First-principles data

| crystal | space group | method | calculated bandgap energy [eV] |
|---|---|---|---|
| chalcopyrite CuBSe2 | I-42d, tetragonal | r2SCAN meta-GGA | 1.72 |